Simulation summary

According to HSE06, MgB2S4O16 in C2/c has a calculated band gap of 8.51 eV.

According to r²SCAN, Zr2Co2Si in C2/c has a calculated band gap of 0.00 eV.

At the HSE06 level, Sr3Al2NpO9 in P-3m1 shows a calculated band gap of 3.20 eV.

At the HSE06 level, pyrite platinum diphosphide shows a calculated band gap of 1.69 eV.